{"compound": "amorphous InGaZnO4", "system": "Ga atom (bonded to 4 O; 3.99 Å from the defect) at interstitial H (charge -1; as a hydroxyl; nearest metals Zn at 2.4 Å, Ga at 2.5 Å, Ga at 2.5 Å, In at 2.7 Å and Zn at 3.2 Å)", "method": "r2SCAN", "remark": "not checked against measurements; a learned potential made the glass; metals trap two of the electrons, and in HSE06 such forms are almost never as stable as charge +1; includes a lasting rearrangement of the glass; without the cell's charged background, about 0.2 eV higher per unit of positive charge; with the core hole its sign may differ", "initial-state Ga 1s core-level binding energy shift relative to the Ga average in the defect-free film [eV]": -0.23, "initial-state contribution to the Ga 1s binding energy shift, referenced to the same atom with no defect present [eV]": 0.04}